With B2GP-PLYP-D3(BJ)//ωB97X-D3(BJ), we obtain for the gas-phase ion-pair formation e⁻ + n-C3F7OCH3 → CH3OCF2CFCF3⁺ (rearranged) + F⁻ + e⁻ (parent molecule: heptafluoropropyl methyl ether) (remark: not checked against measurements) a thermochemical threshold at 0 K of 9.11 eV.